Compound	System	Functional	Remark	O 1s BE shift (initial state only) vs. mean O BE of the defect-free film [eV]	Initial-state contribution to the O 1s binding energy shift, referenced to the same atom with no defect present [eV]
amorphous InGaZnO4 generated with a cooling rate of 270 K/ps	O atom (bonded to 1 In and 2 Zn; to 1 In and 3 Zn without the defect; 2.11 Å from the defect) at an O vacancy (charge +2; the missing O was bonded to 1 In, 1 Ga and 2 Zn; nearest metals In at 2.2 Å, Ga at 2.4 Å, Zn at 2.4 Å, Zn at 2.5 Å and In at 3.6 Å)	r2SCAN	not checked against measurements; a learned potential made the glass; without the cell's charged background, about 0.2 eV higher per unit of positive charge; with the core hole its sign may differ	-0.24	-0.19